Calculated properties

According to PET-OMat-S (machine-learned potential), the (100) surface of Pt2Si (I4/mmm) (11.9 Å film) has a surface energy of 1.45 J/m².